{"compound": "double perovskite Ca2CrTaO6", "system": "(10-1) facet, 2 O termination above O, from the bulk band edges", "method": "r2SCAN+U", "IP [eV]": 5.48}
{"compound": "ordered Hf0.5Zr0.5O2", "space_group": "Pc, No. 7", "system": "Sr replacing Hf, chemically ordered alloy", "method": "PBE0", "remark": "the host may rearrange around Sr_Hf(+2); the host may rearrange around Sr_Hf(+1)", "(2+/+) double donor level above the valence band [eV]": 0.97}
{"compound": "Ca2AgBiS4", "space_group": "Fmm2, No. 42", "system": "Ca-on-Bi antisite defect", "method": "DD-RSH-CAM", "remark": "further charges may be stable", "(0/−) acceptor level above the valence band [eV]": 0.00, "(0/−) acceptor level below the conduction band [eV]": 1.42}
{"compound": "monoclinic ZrO2", "system": "pair made of Nb replacing Zr and Sr replacing Zr", "method": "hybrid DFT (HSE06)", "remark": "the host may rearrange around Nb_Zr–Sr_Zr(+2); a lower state of Nb_Zr–Sr_Zr(+2) may be missing; the host may rearrange around Nb_Zr–Sr_Zr(+1)", "(2+/+) double donor level above the valence band [eV]": 0.65, "(2+/+) double donor level below the conduction band [eV]": 4.56}
{"compound": "monoclinic Ga2O3", "system": "pair made of F replacing O and Zn replacing Ga", "method": "hybrid DFT (HSE06)", "remark": "shallow levels aren't counted", "q_max (most positive stable charge) [e]": 1, "min. stable charge state [e]": 0}
{"compound": "Bi3Al5O12", "space_group": "Ia-3d, No. 230", "system": "Bi vacancy", "method": "r2SCAN with HSE06 band edges", "remark": "further charges may be stable", "(2−/3−) triple acceptor level above the valence band [eV]": 0.93, "(2−/3−) triple acceptor level below the conduction band [eV]": 3.44}
{"compound": "ZnSiAsP", "space_group": "I212121, No. 24", "system": "(001) facet, half a plane of As termination above ZnSi, from the bulk band edges", "method": "hybrid DFT (HSE06)", "IP [eV]": 5.86}
{"compound": "Mg2HgS3", "space_group": "Fdd2, No. 43", "system": "Li replacing Mg, 16b site (0.0, 0.17, 0.5), under growth conditions most favorable to the defect", "method": "r2SCAN with HSE06 band edges", "defect formation energy at the valence band maximum (q = +1) [eV]": 0.60, "defect formation energy at the valence band maximum (q = 0) [eV]": 1.16, "defect formation energy at the valence band maximum (q = -1) [eV]": 1.74}
{"compound": "cubic Na2S", "system": "native Na interstitial", "method": "r2SCAN with HSE06 band edges", "(+/0) donor level above the valence band [eV]": 3.42, "(+/0) donor level below the conduction band [eV]": 0.11}
{"compound": "cubic Sc2O3", "space_group": "Ia-3, No. 206", "system": "N replacing O", "method": "hybrid DFT (HSE06)", "remark": "further charges may be stable", "(3+/2+) triple donor level above the valence band [eV]": 1.04, "(3+/2+) triple donor level below the conduction band [eV]": 4.68, "(2+/+) double donor level above the valence band [eV]": 1.81, "(2+/+) double donor level below the conduction band [eV]": 3.90, "(+/0) donor level above the valence band [eV]": 1.86, "(+/0) donor level below the conduction band [eV]": 3.85}
{"compound": "Ba2ZnO3", "space_group": "C2/c", "system": "interstitial H", "method": "r2SCAN with HSE06 band edges", "(+/−) transition level above the valence band [eV]": 2.87, "(+/−) transition level below the conduction band [eV]": 1.53}
{"compound": "Cd2SnSiP4", "space_group": "I-4", "system": "Mn on Sn's site", "method": "r2SCAN with HSE06 band edges", "remark": "further charges may be stable", "unpaired electron number in the q = +1 state": 2, "unpaired electron number in the q = 0 state": 3, "unpaired electron number in the q = -1 state": 4, "unpaired electron number in the q = -2 state": 5}